Calculations on a C atom (bonded to 3 H and C; 3.7 Å above the adsorbate-free surface's top heavy atom) of intact adsorbed iPrOH on bare NiAl (110) substrate (coverage 1.08 per nm²) with r2SCAN ΔSCF on r2SCAN+rVV10 geometries (remark: not checked against measurements; the hole is probably overscreened in this small cell) yield a core-level C 1s binding-energy shift (relative to C bonded to 3 H and C in gaseous iPrOH, after adding the adsorbate-free surface's work function) of -0.44 eV and a final-state (screening) part of the C 1s shift (relative to C bonded to 3 H and C in gaseous iPrOH, after adding the adsorbate-free surface's work function) of -1.67 eV.
Calculations on gaseous AlMe3(PMe3) (name: trimethyl(trimethylphosphine)aluminium) with ωB97M-V//ωB97X-D3(BJ) yield a cation relaxation energy (E_relaxed − E_neutral geometry) of -1.01 eV.
With r²SCAN, we obtain for an O atom (bonded to 3 In and 1 Zn; 3.35 Å from the defect) at an O vacancy holding one H (charge +1; as H on metal; the missing O was bonded to 1 In and 2 Ga; nearest metals Ga at 1.8 Å, In at 2.3 Å, Ga at 2.7 Å, In at 3.6 Å and In at 3.6 Å) in a-InGaZnO (In:Ga:Zn = 4:1:1) (remark: such values missed their lab check; a learned potential made the glass; the sign means little, as η is near 1) a NQCC C_Q for ¹⁷O of 3.03 MHz and a quadrupole asymmetry parameter η of 0.93.
With r²SCAN, we obtain for the Σ59 (7-13)[11-2] symmetric tilt grain boundary in rock-salt TiC a distance from the center of the largest interstitial hole to the nearest nucleus of 2.03 angstrom.
With r²SCAN, we obtain for an O vacancy with added N near the interface of amorphous SiO2 on amorphous InGaZnO4 (6.4 Å into the amorphous InGaZnO4 from interface 1) (remark: one site in one model; one charge is only metastable; the glass itself may hold the carrier; includes a wider rearrangement of the stack; an unsure charge correction; the same calculation in HSE06 missed its lab check) a +4/+3 CTL referenced to the VBM of amorphous InGaZnO₄ of 1.56 eV.
With PBE0-D3(BJ)//ωB97X-D3(BJ), we obtain for the ionizing electron–IrH(PF₃)₂ collision in the gas phase that yields the IrH(PF₃) cation, a neutral PF₃ fragment and 2 free electrons (remark: not checked against measurements) a thermochemical threshold E_th(0 K) of 10.00 eV.
Calculations on EtOH adsorbed on Ru(0001), with a full layer of H in fcc hollows (coverage 0.99 per nm², intact) with vdW-DF2 (remark: not checked against measurements) yield an adsorption energy, negative when adsorption is favourable of -0.30 eV.
Calculations on a surface Ti atom (bonded to 8 Si, and to As of the adsorbate; level with the adsorbate-free surface's top heavy atom) beside intact adsorbed AsH3 on clean C54-TiSi₂(001) (coverage 0.64 per nm²) with r2SCAN+rVV10 (remark: the thin slab distorts; the surface is metastable, as it has a lower form; at best metastable, as a reacted form is lower) yield a length of the shortest titanium–silicon bond of 2.53 angstrom, a maximum Ti–Si bond length of 2.88 angstrom and a substrate–adsorbate bond distance d(Ti–As) of 2.68 angstrom.